According to SevenNet-0 (machine-learned potential), the point defect I_{Se} in Cd4SSeTe2 (space group No. 38) (sublattice concentration 1/4) has an energy of substitution of -0.02 eV.
At the r2SCAN+SOC level, the point defect Nb_{Mo} (next to 1 Mo and 7 Ta) in Ta4Mo3 (space group No. 160) (sublattice concentration 1/12) (remark: doubtful: it includes the strain energy of another functional's geometry) shows an energy of substitution of 0.43 eV.
According to DFT (r2SCAN), Bi substituting for In in Sc3InS (space group R-3m) (1 in 7) has an energy of substitution of 0.44 eV.
According to PET-OMat-S (machine-learned potential), the point defect Pb_{Sn} (5-fold site) in Sr2Rh4Sn3Sb (space group No. 21) (sublattice concentration 1/9) has an energy of substitution of 0.89 eV.
At the hybrid DFT (HSE06) level, the point defect Mn_{Cr} (site 2 of 2) in CrTiTaC3 (space group No. 8) (sublattice concentration 1/4) (remark: doubtful: the cell isn't fully relaxed) shows an energy of substitution of 0.81 eV.
At the DFT (PBEsol) level, the point defect In_{Si} in Mn5Si3-type Ti5Si3 (sublattice concentration 1/12) shows an energy of substitution of 2.31 eV.
According to DFT (r2SCAN), the point defect Pd_{Ag} in Ag2O3 (space group No. 43) (sublattice concentration 1/12) has an energy of substitution of -0.58 eV.
According to PET-OMat-S (machine-learned potential), the point defect Co_{Pt} in L12 TiPt3 (space group No. 221) (sublattice concentration 1/24) has an energy of substitution of 0.54 eV.
According to DFT (r2SCAN), Hf substituting for Nb in Nb2Zn3Ga (space group R-3m) (1 in 8) has an energy of substitution of -0.12 eV.
According to optPBE-vdW, Pb substituting for In (site 1 of 5) in In5Ga3Te2Se6 (space group P1) (1 in 10) (remark: doubtful: it includes the strain energy of another functional's geometry) has an energy of substitution of 1.07 eV.
At the r2SCAN+rVV10 level, the point defect Se_{N} (2-fold site) in CaN6 (space group No. 70) (sublattice concentration 1/36) shows an energy of substitution of 3.61 eV.
At the BEEF-vdW level, the point defect Cd_{Ga} (2-fold site) in CoGa5 (space group No. 140) (sublattice concentration 1/20) shows an energy of substitution of 0.89 eV.